Simulation summary

optB88-vdW predicts that Ge4SSeTe2 [Pm, No. 6] has an E_f of -0.2 eV atom⁻¹.